Calculated properties

Task: estimate the SCAN+rVV10 result for tetragonal FrCsAt2 (space group P4/mmm).
Answer: E_mix (ref. FrAt and CsAt, both Pm-3m) 1.003 meV atom⁻¹